Simulation summary

r2SCAN+rVV10 predicts that the reaction O-H* + ZrCp(NMe2)3 → O-Zr(C5H5)(NMe2)2* + HNMe2 (first ligand exchange) on Si(100)-(2×1):OH,H (1 OH + 1 H per dimer, all OH on one side of the row) (periodic cell with a 1.18 nm² cross section) has a change in slab dipole per cell along the outward normal from before to after the step, once any volatile product has left of 0.30 e Å.
r2SCAN+rVV10 predicts that the reaction O-Ta(NMe2)4* → O-TaH(NMe2)3* + MeN=CH2 (β-hydride elimination; following O-H* + Ta(NMe2)5 → O-Ta(NMe2)4* + HNMe2; the grafted Ta is bonded to one O of the surface) on α-cristobalite SiO2(101) with a single-silanol density of 4.9 nm⁻² (periodic cell with a 1.63 nm² cross section) (remark: the saddle may be that of another motion) has a μ_z(TS) − μ_z(initial surface) per cell with z pointing out of the surface of 0.04 e Å.
r2SCAN+rVV10 predicts that the etch step (*Ge)GeCl3 → *GeCl + GeCl2(g) (GeCl2 leaving; once the site has reacted with 2 HCl) on H-terminated Ge(111) (one H per surface Ge atom) (periodic slab with a lateral area of 1.25 nm²) has a change in the slab's outward dipole per simulation cell on going from the unreacted surface to the saddle point of -0.69 e Å and a Hirshfeld partial charge on the reacting chlorine in the transition state of -0.19 e.
r2SCAN+rVV10 gives the etch step H(g) → H (on the site's neighbour Si), with none of the surface's bonds parted (the first reaction of H• near the Si-Si back bond of (*Si)2SiCl2; once the site has reacted with 1 Cl2) on Cl-terminated Si0.5Ge0.5(100)-(2×1) with one Cl per dimer atom (near the site: one Si that starts bonded to Si at 2.33, Si at 2.35, Si at 2.35 and Ge at 2.41 Å, 1.22 nm² cell) (remark: includes the strain of a crowded layer; one random arrangement of the alloy) a dipole change Δμ per cell along the outward surface normal (adsorbed-product state minus starting surface) of 0.00 e Å.